First-principles data

With r²SCAN, we obtain for orthorhombic Al4Sr10Si6O in Immm (remark: metallic, and in good metals electrons carry most of the heat) a bulk over shear modulus of 1.37, a longitudinal sound speed of 5.16 km/s, a transverse sound speed of 3.13 km/s, a mean sound speed of 3.46 km/s, a Debye temperature of 338 K and a minimum lattice thermal conductivity of 0.68 W/(m K).